Computed values

hybrid DFT (HSE06) run on SnSiO4 (P2) finished: calculated band gap E_g = 4.01 eV
DFT-PBE run on Bi2Te (P-3m1), +1.5% biaxial strain in the (0001) plane finished: calculated band gap E_g = 0.00 eV
DFT (LDA) run on Si5C2Ge3 (I-4m2) finished: calculated band gap E_g = 0.00 eV
DFT-PBEsol run on Ge5SiN8 (Pm) finished: calculated band gap E_g = 2.50 eV
hybrid DFT (HSE06) run on Sr2HfPbO6 (Fm-3m) finished: calculated band gap E_g = 4.28 eV
DFT (LDA) run on SrFe2ZrO6 (P4/mmm), at 9 GPa finished: calculated band gap E_g = 0.00 eV
HSE06@PBE run on antimony sulfide bromide (Pnma) finished: calculated band gap E_g = 2.29 eV; vs measured: band gap 2.22 eV (SbSI type)
HSEsol run on Sn2Ge2SeSTe2 (Pm), -1.5% biaxial strain in the (001) plane finished: calculated band gap E_g = 0.53 eV
hybrid DFT (HSE06) run on BiRuLa2O6 (R3), at 5 GPa finished: calculated band gap E_g = 0.00 eV
optB88-vdW run on SnGeSeTe (Pmn2_1), +2% uniaxial strain along [001] finished: calculated band gap E_g = 0.64 eV
DFT (LDA) run on ZrP5 (Cmcm) finished: calculated band gap E_g = 0.00 eV
DFT (LDA) run on Cd2Hg2SeTe3 (Cm) finished: calculated band gap E_g = 0.00 eV
hybrid DFT (HSE06) run on PbTi2SnO6 (P4mm) finished: calculated band gap E_g = 1.95 eV
HSE06@PBE run on hafnium(IV) sulfide (Pa-3) finished: calculated band gap E_g = 1.41 eV; vs measured: HfS2 (P-3m1): band gap 1.96 eV (indirect)
DFT (r2SCAN) run on ZrW2N3 (Immm), on the lattice of ZrTi2N3 finished: calculated band gap E_g = 0.00 eV
DFT-PBE run on ScGa3O6 (Cm) finished: calculated band gap E_g = 2.82 eV
HSEsol run on Ge2TaSbTe5 (P3m1) finished: calculated band gap E_g = 0.00 eV
DFT-PBE run on CrTiHfN3 (P3m1), +2% biaxial strain in the (0001) plane finished: calculated band gap E_g = 0.00 eV
HSE06@PBE run on rutile tin(IV) oxide, +0.75% uniaxial strain along [001] finished: calculated band gap E_g = 2.29 eV; vs measured: unstrained SnO2 (rutile, P42/mnm): band gap 3.5 eV
r²SCAN0 run on sodium lanthanum titanate (P4/mmm) finished: calculated band gap E_g = 4.52 eV
PBE0@PBE run on Ge3Si13 (Pm), -1.5% biaxial strain in the (001) plane (remark: doubtful: the k-points may have missed a band edge, or a crossing of bands) finished: calculated band gap E_g = 1.64 eV
DFT (r2SCAN) run on TiTaS2Te2, ultrathin sheet finished: calculated band gap E_g = 0.00 eV
PW91 run on barium hafnium sulfide (P3m1) finished: calculated band gap E_g = 1.47 eV
RPBE run on Zn7Mg (P-6m2) finished: calculated band gap E_g = 0.00 eV